Computed values

## fluorinated monoclinic ZrO2(-111) at a coverage of 18.0 F nm⁻², recoil ejection of F from the surface, 25° off-normal (outward) kick at a random open azimuth on the outermost F atom, surface bond count 1 (F-Zr), 1.33 nm² surface cell at 0 K
RPBE on r2SCAN geometries results
remark: not checked against measurements
frozen-atom removal energy (to take neutral F far away with every atom frozen): 6.31 eV

## (100) germanium substrate, originally bare with buckled dimers in a p(2×2) pattern, that has taken up 0.8 × 10¹⁴ HCl/cm², recoil ejection of H from the surface, H recoil perpendicular to and away from the surface, site 0.52 Å below the outermost atom, 1 H–Ge surface bond, cell area 1.28 nm², 0 K
RPBE on r2SCAN geometries results
remark: the same calculation in r2SCAN missed its lab check on differences between elements' cohesive energies
frozen-atom removal energy (to take neutral H far away with every atom frozen): 2.91 eV

## Si0.5Ge0.5(100)-(2×1), with one H on each dimer atom, then modified (H replaced by F: 6.5 per nm²), recoil ejection of Si from the surface, kick along the outward normal to the Si atom and not to its ligands, which has 3 Si-F and 1 Si-Ge bonds to the surface or its ligands and lies 0.98 Å below the highest atom, 1.22 nm² cell at 0 K
r2SCAN+rVV10 on r2SCAN geometries results
remark: not checked against measurements
frozen-atom removal energy (to take neutral Si far away with every atom frozen): 18.17 eV

## reconstructed amorphous SiO2 with free OH, plus 4.1 HCl per nm², recoil ejection of SiCl2 from the surface, whole SiCl2 group kicked along the outward surface normal, 2 Si–O bonds to the surface, group's Si atom 1.29 Å below the topmost atom, 1.45 nm² cell, 0 K
r2SCAN results
remark: not checked against measurements; a learned potential made the glass
frozen-atom removal energy (to take neutral SiCl2 far away with every atom frozen): 10.22 eV

## Si(110) surface capped with one H per outermost atom and then modified by adding HF at an areal density of 4.8 nm⁻², recoil ejection of SiF3 from the surface, whole SiF3 group kicked along the outward surface normal, 1 Si–Si bond to the surface, group's Si atom 1.43 Å below the topmost atom, 1.25 nm² cell, 0 K
r2SCAN results
remark: this method missed its lab check on differences between elements' cohesive energies
frozen-atom removal energy (to take neutral SiF3 far away with every atom frozen): 3.16 eV

## initially adsorbate-free Cu(111) slab with N added at an areal density of 4.6 nm⁻², recoil ejection of CuN from the surface, CuN kicked as a unit along the outward surface normal, shared ligands included, bound by 8 Cu-Cu, 1 Cu-N and 3 N-Cu bonds, Cu 0.27 Å below the topmost atom, 0.66 nm² supercell, T = 0 K
PBEsol on r2SCAN geometries results
remark: the same calculation in r2SCAN missed its lab check on differences between elements' cohesive energies
frozen-atom removal energy (to take neutral CuN far away with every atom frozen): 7.62 eV

## initially bare amorphous HfO2, then modified (O replaced by 2 F: 0.8 per nm²), recoil ejection of Hf from the surface, kick along the outward normal to the Hf atom, which has 5 Hf-O and 1 Hf-F bonds to the surface and lies 1.08 Å below the highest atom, 1.19 nm² cell at 0 K
r2SCAN+rVV10 on r2SCAN geometries results
remark: not checked against measurements; a learned potential made the glass
frozen-atom removal energy (to take neutral Hf far away with every atom frozen): 24.89 eV

## initially bare Ru(0001), then modified (added O: 1.3 per nm²), recoil ejection of RuO from the surface, kick along the outward normal to the group RuO as a whole with ligands that it shared with its neighbours, which has 9 Ru-Ru and 2 O-Ru bonds to the surface and whose Ru lies 1.09 Å below the highest atom, 0.76 nm² cell at 0 K
PBEsol on r2SCAN geometries results
remark: the same calculation in r2SCAN missed its lab check on differences between elements' cohesive energies
frozen-atom removal energy (to take neutral RuO far away with every atom frozen): 11.29 eV